DFT results

According to GGA-PBEsol, In2Al5P3Sb4 (space group R3m) has a G_VRH of 28.81 GPa, a Hill-averaged Young's modulus of 74.26 GPa, a C11 of 100.3 GPa, a C12 of 39.96 GPa, a C13 of 32.81 GPa and a C33 of 115.9 GPa.

At the PET-OMAD-S (machine-learned potential) level, the Hf-Mo-Pd compound Hf₂MoPd (space group Fm3̄m) shows a G_VRH of 64.06 GPa, a Hill-averaged Young's modulus of 169.6 GPa, a C11 of 239.7 GPa, a C12 of 120.3 GPa, a C44 of 67.15 GPa and a Voigt-Reuss-Hill Poisson ratio ν_VRH of 0.324.

According to GGA-PBEsol, potassium calcium magnesium telluride (K₂CaMg₂Te₄) (space group C2/m) has a G_VRH of 11.23 GPa, a Hill-averaged Young's modulus of 28.41 GPa, a Voigt-Reuss-Hill Poisson ratio ν_VRH of 0.265, a longitudinal sound velocity vl (polycrystalline) of 3.072 km/s and a transverse elastic wave velocity in the polycrystal of 1.738 km/s.

At the PET-OMat-S (machine-learned potential) level, NaAsS₂ (space group C2/c) shows a G_VRH of 12.07 GPa, a Hill-averaged Young's modulus of 30.56 GPa, a Voigt-Reuss-Hill Poisson ratio ν_VRH of 0.266, a longitudinal sound velocity vl (polycrystalline) of 3.632 km/s, a transverse elastic wave velocity in the polycrystal of 2.050 km/s and a ΘD (elastic) of 237.3 K.